interstitial B at the Σ7 (321)[-111] symmetric tilt grain boundary in CsCl-type NiAl, most stable site, one solute atom per 0.92 nm² | r²SCAN | nearest Ni neighbor distance of the B solute 1.98 Å | nearest Al neighbor distance of the B solute 2.21 Å | Bader charge on the B solute atom -1.59 e | B solute Voronoi volume 9.1 Å³
MnP-type NiSi with B substituted on Si sites at the (110) twin boundary, lowest-energy site, one solute atom per 0.68 nm² | r²SCAN | nearest Ni neighbor distance of the B solute 2.17 Å | nearest Si neighbor distance of the B solute 2.35 Å | Bader charge on the B solute atom -0.27 e | B solute Voronoi volume 10.6 Å³